Simulation summary

1. Y2BiO2 in I4/mmm: DFT-r2SCAN a-axis length 3.869 Å, c 13.49 Å [observed: a = 3.873, c = 13.186 Å (ThCr2Si2 type, polycrystal, reduced with Y, 75 mol% purity, powder XRD Rietveld)]
2. La₂AgGa₂ in P4/mbm: PET-OMAD-S (machine-learned potential) formation energy from the elements -0.56 eV/atom
3. MgTiCu₄ in P4/mmm, neutral titanium-site vacancy, 24-atom supercell: BLYP (remark: doubtful) net magnetic moment of the simulation cell (spin only) 1.002 Bohr magnetons
4. Ni3Cu2Al in P-3m1: BEEF-vdW (remark: doubtful: it includes the strain energy of another functional's geometry) formation energy from the elements -0.23 eV/atom
5. Cu₂HfS₃ in C2/m: PET-MAD-S 1.6+D3(BJ) (machine-learned potential) bulk modulus B 60 GPa
6. Al₄As₃Sb in Cm, gallium at the aluminum position (site 3 of 6), substitution level 1/24: vdW-DF2 (remark: doubtful: it includes the strain energy of another functional's geometry) substitution energy E_sub 0.75 eV
7. MoSeTe in Pnnm, isolated sheet, layer count 3: HSE06+D3 computed band gap 1.48 eV
8. Mg₇CuSi₄ in P1̄, close dopant pair: DFT-r2SCAN closest separation of the Cu atom pair 2.736 Å
9. Rh3CoGa4 in P4/mmm, neutral Rh vacancy (14-fold site), 32-atom cell: DFT-r2SCAN (remark: doubtful) net magnetic moment of the simulation cell (spin only) 3.71 Bohr magnetons
10. Fr2CdSe2 in Ibam, neutral Se vacancy, 30-atom cell, from the pure elements: DFT-HSE06 (remark: doubtful: it includes the strain energy of another functional's geometry) E_f 3.03 eV
11. MnPd₄CuNi₃ in Fmm2: DFT-r2SCAN total magnetic moment per atom 0.82 μB/atom
12. FeCo₅(101̄0) in P6̄2m, 11.1 Å slab: DFT-PBEsol electron work function 4.51 eV
13. RhCu₂Al₄ in Cmmm, neutral aluminum-site vacancy (12-fold site), 42-atom supercell: DFT-PBEsol DOS within ~0.4 eV of EF 0.266 states/eV per atom
14. V₂GaB in R3m: DFT (LDA) DOS within ~0.4 eV of EF 0.511 states/eV per atom
15. YNi2SiP in I4mm: DFT-PBEsol DOS within ~0.2 eV of EF 0.418 states/eV per atom
16. In₃GaAs₄ in Amm2, sulfur at the arsenic position (site 4 of 5), substitution level 1/16: DFT-PBEsol substitution energy E_sub -0.18 eV
17. TiZrTaSe₆, isolated sheet: DFT-PBEsol electron work function 5.08 eV
18. wolframite-type FeMoO₄(001), 4.9 Å slab: DFT-PBEsol computed band gap 0.00 eV
19. PtCu₃ in Pm3̄m, magnesium at the platinum position, substitution level 1/8: DFT (LDA) DOS within ~0.4 eV of EF 0.336 states/eV per atom
20. rock-salt ZnO in Fm-3m, Ca substituting for Zn, 1 in 27: r²SCAN+rVV10 substitution energy E_sub -3.01 eV
21. TaSn3S8 in P2/m, neutral S vacancy (site 4 of 4), 24-atom cell: r²SCAN+D3(BJ) DOS within ~0.4 eV of EF 0.242 states/eV per atom
22. Y₂CS(112̄0) in P6₃/mmc, 5.5 Å slab: SevenNet-0 (machine-learned potential) specific surface energy 1.44 J m⁻²
23. Cs₂AgAuCl₂Br₄ in I4/mmm, sulfur at the chlorine position, substitution level 1/8: DFT-PBEsol substitution energy E_sub 2.51 eV
24. SnGe₃C₂ in P3m1, neutral germanium self-interstitial, 24-atom supercell: DFT-r2SCAN maximum atomic displacement in the host lattice 0.882 Å
25. Ca₂HgO₃ in Immm: DFT-HSE06 volume per atom 13.9 Å3/atom
26. W₃MoGe₂Si₆ in C2/m: AM05 DOS within ~0.4 eV of EF 0.150 states/eV per atom
27. Ti₇Sn₄ in C2/m, bismuth at the tin position (10-fold site), substitution level 1/12: HISS DOS within ~0.4 eV of EF 0.621 states/eV per atom
28. TaRh₃ in R3̄m: MACE-MPA-0 (machine-learned potential) VRH shear modulus G 151.0 GPa, Hill-averaged Young's modulus 384.7 GPa, C11 442.1 GPa, C12 203.2 GPa, C44 176.7 GPa, νH 0.273
29. Ca₂RuGa₃(101̄0) in P6₃/mmc, 14.2 Å slab: DFT-r2SCAN DOS within ~0.2 eV of EF 0.546 states/eV per atom
30. YFe₂Ge₂ in I4/mmm, aluminum at the iron position, substitution level 1/10: DFT-HSE06 (remark: doubtful: it includes the strain energy of another functional's geometry) substitution energy E_sub -5.17 eV
31. WMoCuAl9 in P312, Ga substituting for Al (site 4 of 4), 1 in 27: r²SCAN+D3(BJ) DOS within ~0.4 eV of EF 0.448 states/eV per atom
32. YPd₂Ga, (100)-oriented film, around 7 angstroms thick, outermost gallium swapped out for silicon: HISS computed band gap 0.00 eV